DFT results

Compound  Case  Theory  Remark  Result
alpha-cristobalite SiO2 (101) surface carrying 4.9 × 10¹⁴ single silanols/cm²  band of the O-H stretch of weakly hydrogen-bonded OH bonded to Si (one mode per cell) at the reacting site before the step Zn-O-H* + Hf(NMe2)4 → Zn-O-Hf(NMe2)3* + HNMe2 (earlier: ZnMe2 binds at O-H and loses Me as CH4, then H2O replaces the grafted group's Me with OH, releasing CH4), lateral cell size 1.6 nm²  DFT (PBEsol)  not checked against measurements  per-cell infrared absorption intensity for light polarized normal to the surface 15 km/mol
hydroxylated monoclinic ZrO2(-111), with 4.5 bridging OH per nm²  band of the Hf-O stretch of O bonded to Hf and three Zr (mixed with the Zr-O stretch of O bonded to Hf and three Zr; Hf-O stretch of OH bonded to Hf and two Zr; one mode per cell) at the reacting site after the step O-HfCl3* + H2O → O-HfCl2(OH)* + HCl (earlier: HfCl4 binds at O-H and loses Cl as HCl), 1.3 nm² cell  DFT (PBEsol)  not checked against measurements; the product may have lower forms; less sure, as it couples to atoms that were held; rough, from few k-points  infrared intensity per cell, sum of the two in-plane polarizations 40 km/mol